DFT results

formula & space group & case & functional & remark & result \\
\hline
Al6P4AsSb & Cm & neutral P-on-Al antisite (site 2 of 6), 36-atom cell & revTPSS & - & computed largest energy gap near the Fermi level 0.520 eV; computed HOMO-LUMO gap 0.520 eV \\
Al$_2$GaP$_3$ & P3m1 & (11$\bar{2}$0) facet, slab thickness = 7.8 Å & AM05 & - & VBM depth below vacuum 5.4 eV \\
ordered InTe$_{0.5}$Se$_{0.25}$S$_{0.25}$ & P3m1 & phosphorus atom occupying a tellurium lattice site (site 1 of 2), -1% biaxial strain in the (0001) plane (indexed on the ordered cell), 1 in 8 & PBE+D3(BJ) & - & a 4.097 Å; c lattice constant 16.67 Å; average bond length at the dopant site (3 nearest neighbors) 2.519 Å; volume change per atom -1.891 % \\
In$_2$NAs & P$\bar{4}$m2 & neutral arsenic vacancy, 32 atoms per supercell & RPBE & doubtful & density of states N(E) averaged over approximately E$_F$ ± 0.4 eV 0.169 states/eV per atom \\